With PBE+D3(BJ), we obtain for VMoS2Se2 (P3m1) (ε_biax = +1.5% in the (0001) plane) a magnetic moment of 0.13 μB/atom.